r²SCAN on r²SCAN+rVV10 geometries predicts that a surface O atom (bonded to H and Si, and to Sr of the adsorbate; 0.4 Å below the adsorbate-free surface's top heavy atom) beside intact adsorbed SrCp2 on α-cristobalite SiO2(101) slab with single (Q3) silanols at a coverage of 4.9 nm⁻² (coverage 0.61 × 10¹⁴ cm⁻²) has a Bader effective charge of oxygen in the ground state of -1.53 e and a Bader charge of O with the core hole (hole charge included) of -0.92 e.
r²SCAN on r²SCAN+rVV10 geometries predicts that a surface O atom (bonded to 2 Hf, and to Mo of the adsorbate; 0.5 Å above the adsorbate-free surface's top heavy atom) beside reacted MoF6 (split into F4Mo (on Hf and O) and 2 × F (on Hf)) on bare (001) surface of monoclinic HfO2 (coverage 0.95 × 10¹⁴ cm⁻²) (remark: the surface is metastable, as it has a lower form; other products may be lower; less sure, as electrons probably drifted into a level that the hole pulls down) has a Bader charge of O with the core hole (hole charge included) of -0.66 e.
r²SCAN on r²SCAN+rVV10 geometries gives an O atom (in C2H5O; bonded to C, and to Y of the surface; accepting 2 H bonds from O) of reacted EtOH (split into C2H5O (on Y) and H (on O)) on hydroxylated bixbyite Y2O3(111), with 3.1 bridging OH per nm² (coverage 0.52 per nm²) (remark: other products may be lower) a Bader effective charge of oxygen in the ground state of -1.31 e, a Bader charge of O with the core hole (hole charge included) of -0.75 e and an increase in the adsorbate's Bader electron population with the core hole (an overestimate of the charge transfer) of 0.20.
r²SCAN gives Zn on Ga's site next to a vacancy of O in β-Ga2O3 (C2/m) (charge -1, on the O site with 3 Ga at 1.84 to 1.94 Å and the Ga site with 6 O at 1.94 to 2.07 Å) (remark: the vacancy's electrons may be shared out unevenly) a q_Bader(O) averaged over 2 atoms 3.6 Å from the defect center of -1.30 e and a q_Bader(O) averaged over 2 atoms 3.8 Å from the defect center of -1.31 e.
r²SCAN on r²SCAN+rVV10 geometries gives a surface O atom (bonded to 2 Al, and to B of the adsorbate; 0.1 Å below the adsorbate-free surface's top heavy atom; one of 2 alike) beside the adsorbed product of the step O-H* + O-BCl2* → (O)2BCl* + HCl (earlier: BCl3 binds at O-H and loses Cl as HCl) on hydroxylated α-Al2O3(0001) surface with 15.3 bridging OH groups per nm² (coverage 0.73 × 10¹⁴ cm⁻²) (remark: the product may have lower forms) a Bader effective charge of oxygen in the ground state of -1.65 e and a Bader charge of O with the core hole (hole charge included) of -0.94 e.